Q: What does LDA give for the (010) face of α-HGaO₂ (6.0 Å film)?
A: The calculated smallest direct gap is 2.881 eV.
Experiment gives HGaO2 (α, orthorhombic, Pnma) an optical gap of 5.27 eV (direct allowed, sol-gel film on quartz annealed at 300 C, UV-VIS absorption).

Q: What does PBE+D3(BJ) give for monoclinic SnVSe₄ (P2/m)?
A: The magnetic moment per atom is 0.14 Bohr magnetons per atom.